Computed values

Formula, Symmetry, Method, Remark, Result
CmSF, P4/nmm, DFT (r2SCAN), -, hull distance 0.0 meV per atom; cohesive energy (E_coh) 5.74 eV per atom; theoretical density 9.39 g/cm^3; M_tot 0.00 μB per formula unit; ΔHf (incl. SOC) -3.174 eV per atom
Mn3OF5, C2/m, r²SCAN+U, -, shear modulus 34.7 GPa; Young's modulus E 93.5 GPa; Poisson's coefficient ν 0.35; theoretical density 4.08 g/cm^3; bulk modulus 97.9 GPa; A^U 2.4
CdCl6Mn2, P-31m, r²SCAN+U+rVV10, -, hull distance 4 meV per atom; theoretical density 3.42 g/cm^3
Ba3In2Pt4Zn2, P-3m1, DFT (r2SCAN), -, absorption cross section per unit volume of a small sphere in water from 400 to 700 nm 22 μm²/μm³; absorption cross section per unit volume of a small sphere in water from 700 to 1350 nm 6.5 μm²/μm³
Rh6WZr, P4/mmm, DFT (r2SCAN), -, absorption cross section per unit volume of a small sphere in water from 400 to 700 nm 7.4 μm²/μm³; absorption cross section per unit volume of a small sphere in water from 700 to 1350 nm 2.7 μm²/μm³
AlNi2Sr, P6_3/mmc, DFT (r2SCAN), -, electronic density of states at the Fermi level N(EF) 0.57 per eV per atom
HfFeGa2, Pnma, DFT (r2SCAN), -, average Bader volume of Hf 14.9 Å³; average Bader volume of Fe 13.5 Å³; average Bader volume of Ga 16.6 Å³
BaK4Np3O12, Im-3m, DFT (r2SCAN), -, Np-projected spin moment magnitude from a calculation with spin-orbit coupling 0.86 μ_B
Fe6Hf5Sc, Immm, DFT (r2SCAN), -, wavelength at the reflectance minimum 520 nm; minimum reflectance of the dip 47 %
MoTa6V, I4/mmm, DFT (r2SCAN), -, V-projected spin moment magnitude from a calculation with spin-orbit coupling 1.47 μ_B
LaScAu4Al2, R-3m, DFT (r2SCAN), -, (ρλ)_max (worst transport axis) 20.5 ×10⁻¹⁶ Ω m²
Br2Cu2O6Sr2Te, P2_1/c, DFT (r2SCAN), -, E_f -1.71 eV per atom
GaRh2, Pnma, DFT (r2SCAN), -, Re εr at 633 nm wavelength -10; dielectric loss factor ε″ at 633 nm wavelength 33
Nb8Rh, I4/mmm, DFT (r2SCAN), -, shortest Nb–Rh bond length 2.80 angstrom; dNN(Nb–Nb) 2.81 angstrom
Ag4Pt, C2/m, DFT (r2SCAN), -, bulk modulus B 127 GPa
CoLa3O6S3W, P6_3/m, hybrid DFT (HSE06), -, calculated VBM–CBM gap 1.97 eV
CNbTa, Pnma, DFT (r2SCAN), -, second-order elastic constant C11 465 GPa; second-order elastic constant C12 141 GPa; second-order elastic constant C13 161 GPa; second-order elastic constant C22 490 GPa; second-order elastic constant C23 134 GPa; second-order elastic constant C33 469 GPa
F8GeSn2, C2/m, r²SCAN+rVV10, -, average Sn Bader charge 1.67 e; average Ge Bader charge 2.80 e; average F Bader charge -0.77 e
C17H18N2S2, P-1, r²SCAN+rVV10 shifted to the HSE06 gap, -, static refractive index n(0) 1.83; electronic dielectric constant 3.33; refractive index at 589 nm 1.88; static electronic birefringence 0.295; birefringence (λ = 589 nm) 0.350; Abbe number 19
PdSnBi, F-43m, r²SCAN+rVV10, -, wavelength at the reflectance minimum 610 nm; minimum reflectance of the dip 61 %
Ba3AgUS6, R-3c, r²SCAN+rVV10 shifted to the HSE06 gap, -, static refractive index n(0) 2.37; electronic dielectric constant 5.60; refractive index at 589 nm 2.54; static electronic birefringence 0.052; birefringence (λ = 589 nm) 0.089; energy at which direct absorption first reaches 1 per micrometre 2.62 eV
CuInPd2, I4/mmm, DFT (r2SCAN), "metallic, and in good metals electrons carry most of the heat", electron thermal conductivity ke at room temperature (WF law) 200 W/mK; Pugh ratio (K/G) 2.99; vl 4.57 km/s; transverse wave speed cT 2.20 km/s; mean acoustic wave velocity 2.47 km/s; ΘD 297 K; κ_min 0.81 W/mK
AsPd6Sn2, P-62m, DFT (r2SCAN), -, average Bader volume of Pd 17.0 Å³; average Bader volume of Sn 16.4 Å³; average Bader volume of As 14.2 Å³
Pt2RuV2, C2/m, DFT (r2SCAN), -, electronic density of states at the Fermi level N(EF) 0.71 per eV per atom